* TiSnPtS6 (No. 8): HSEsol (remark: doubtful) m_e* 0.70 m_e
* LiBa4Bi3O12 (No. 229): r2SCAN meta-GGA m_e* 0.31 m_e
* α-zirconium nitride chloride (No. 59), 2D form, 1 layer: DFT-LDA m_e* 0.32 m_e
* HfZrS2Se2 (No. 6), 2D form, 2 layers: optB88-vdW (remark: doubtful) m_e* 0.45 m_e
* rubidium silver bismuth chloride (Rb2AgBiCl6) (No. 87): DFT (PBEsol) m_e* 0.51 m_e
* HgVO3 (P-1), sheet, 2 layers: r2SCAN+D3(BJ) (remark: doubtful) m_e* 4.83 m_e
* Sn5PbO8 (No. 2): rev-vdW-DF2 (remark: doubtful) m_e* 0.97 m_e
* HfZr2S3Se3 (No. 8): r2SCAN+D3(BJ) (remark: doubtful) m_e* 0.61 m_e
* CdMg2HgS3Se (Amm2): DFT (PBEsol) m_e* 0.16 m_e
* TlNbOF4 (No. 5): HLE16 (remark: doubtful) m_e* 2.24 m_e
* Mg2PbSe2Te (No. 36): r2SCAN meta-GGA (remark: doubtful: the result may have an error that comes from the set-up or the analysis) m_e* 0.53 m_e
* Y2PbTe4 (No. 12): DFT-LDA m_e* 0.27 m_e
* CsRb3Cd2Sn2Te8 (P222): DFT (PBEsol) m_e* 0.31 m_e
* ordered InP0.5Sb0.5 (No. 122): r2SCAN meta-GGA m_e* 0.03 m_e
* BaPdO3 (P63mc): mBEEF m_e* 1.84 m_e
* AsNbO4 (No. 2): r2SCAN+D3(BJ)-ATM m_e* 2.29 m_e
* TaVP2O10 (P4mm): optB88-vdW m_e* 1.51 m_e
* SrIn2I4 (No. 12): rev-vdW-DF2 m_e* 0.44 m_e
* niobium pentoxide (Nb2O5) (No. 59): r2SCAN+rVV10 m_e* 0.66 m_e [experimental value: Nb2O5 (α): electron mass = 4 m_e (oxygen-deficient, n-type, Seebeck effect)]
* Ca8Bi3AsO2 (Amm2): DFT (PBEsol) m_e* 0.22 m_e
* Ge6SnSe8 (R-3), sheet, 2 layers: rVV10 m_e* 0.66 m_e
* CaBi2O4 (No. 166), 2D form, 2 layers: DFT-LDA m_e* 1.60 m_e
* AsSe2 (No. 12), 2D form, 3 layers: rVV10 m_e* 0.20 m_e
* sodium hexachlorozirconate (Na2ZrCl6) (No. 148), 2D form, 2 layers: DFT-LDA (remark: doubtful: the result may have an error that comes from the set-up or the analysis) m_e* 2.23 m_e
* L-LiTa3O8: r2SCAN meta-GGA m_e* 1.77 m_e
* Tl2InWO3F3 (No. 146): rSCAN m_e* 1.91 m_e
* Na2Nb2Se3S (No. 156): WC m_e* 0.57 m_e
* In3Ga3P4Sb2 (No. 8): r2SCAN meta-GGA m_e* 0.07 m_e
* MgCdHgS3 (No. 44): DFT (PBEsol) m_e* 0.13 m_e
* In3GaAl2AsSb5 (No. 1): r2SCAN meta-GGA m_e* 0.05 m_e
* InNO2 (No. 152): r2SCAN meta-GGA m_e* 0.74 m_e
* MoWOsTe4 (No. 2): mBEEF m_e* 0.75 m_e